DFT results

Bi2STeI2, nanosheet
functional: GGA-PBEsol
remark: doubtful
ionization potential: 6.1 eV

Rh5Ge3 (Pbam), (100) surface, 5.4 Å film
functional: GGA-PBEsol
surface energy: 1.9 J/m2